Relaxed structures from a DFT study of the reaction HCl* → Cl* + H* on Ir(111) precovered with 7.8 Cl per nm²

They can include metastable forms and reference structures, such as a clean host or a free molecule. Learned potentials proposed many of the starting structures, and made any amorphous part.

A slab (Cl8Ir96), relaxed in rev-vdW-DF2 with the first 64 atoms held:
104
Lattice="10.9144 0 0 -5.4572 9.4522 0 0 0 27.5" pbc="T T F"
Ir 1.364 0.788 6
Ir 4.093 0.788 6
Ir 6.822 0.788 6
Ir 9.55 0.788 6
Ir 0 3.151 6
Ir 2.729 3.151 6
Ir 5.457 3.151 6
Ir 8.186 3.151 6
Ir -1.364 5.514 6
Ir 1.364 5.514 6
Ir 4.093 5.514 6
Ir 6.822 5.514 6
Ir -2.729 7.877 6
Ir 0 7.877 6
Ir 2.729 7.877 6
Ir 5.457 7.877 6
Ir 0 0 8.228
Ir 2.729 0 8.228
Ir 5.457 0 8.228
Ir 8.186 0 8.228
Ir -1.364 2.363 8.228
Ir 1.364 2.363 8.228
Ir 4.093 2.363 8.228
Ir 6.822 2.363 8.228
Ir -2.729 4.726 8.228
Ir 0 4.726 8.228
Ir 2.729 4.726 8.228
Ir 5.457 4.726 8.228
Ir -4.093 7.089 8.228
Ir -1.364 7.089 8.228
Ir 1.364 7.089 8.228
Ir 4.093 7.089 8.228
Ir 0 1.575 10.456
Ir 2.729 1.575 10.456
Ir 5.457 1.575 10.456
Ir 8.186 1.575 10.456
Ir -1.364 3.938 10.456
Ir 1.364 3.938 10.456
Ir 4.093 3.938 10.456
Ir 6.822 3.938 10.456
Ir -2.729 6.301 10.456
Ir 0 6.301 10.456
Ir 2.729 6.301 10.456
Ir 5.457 6.301 10.456
Ir -4.093 8.665 10.456
Ir -1.364 8.665 10.456
Ir 1.364 8.665 10.456
Ir 4.093 8.665 10.456
Ir 1.364 0.788 12.684
Ir 4.093 0.788 12.684
Ir 6.822 0.788 12.684
Ir 9.55 0.788 12.684
Ir 0 3.151 12.684
Ir 2.729 3.151 12.684
Ir 5.457 3.151 12.684
Ir 8.186 3.151 12.684
Ir -1.364 5.514 12.684
Ir 1.364 5.514 12.684
Ir 4.093 5.514 12.684
Ir 6.822 5.514 12.684
Ir -2.729 7.877 12.684
Ir 0 7.877 12.684
Ir 2.729 7.877 12.684
Ir 5.457 7.877 12.684
Ir 2.734 0.003 14.926
Ir 8.194 0.002 14.855
Ir 1.361 2.356 14.877
Ir 4.108 2.361 14.875
Ir 6.823 2.367 14.941
Ir 9.542 2.369 14.893
Ir 0.006 4.733 14.941
Ir 2.732 4.731 14.878
Ir 5.466 4.713 14.938
Ir 1.371 7.076 14.943
Ir 4.104 7.099 14.884
Ir 6.818 7.074 14.917
Ir 0.01 9.433 14.886
Ir 0.02 0.004 14.957
Ir -2.716 4.734 14.976
Ir -1.355 7.085 14.954
Ir 2.704 1.558 17.044
Ir 4.123 3.904 17.044
Ir 1.385 3.96 17.038
Ir 1.406 8.648 17.05
Ir -0.001 1.57 17.111
Ir 5.473 1.552 17.082
Ir 8.174 1.56 17.054
Ir -1.357 3.92 17.112
Ir -2.74 6.305 17.123
Ir 2.755 6.308 17.088
Ir 5.435 6.307 17.08
Ir -4.09 8.654 17.132
Ir -1.31 8.679 17.084
Ir 4.106 8.693 17.057
Ir 6.827 3.927 17.165
Ir 0.018 6.291 17.165
Cl 2.734 3.145 18.986
Cl 4.77 0.427 19.14
Cl -0.639 2.777 19.148
Cl 4.095 6.257 19.139
Cl 2.731 9.441 19.057
Cl -3.371 7.51 19.163
Cl 6.794 3.835 19.474
Cl 0.132 6.304 19.473
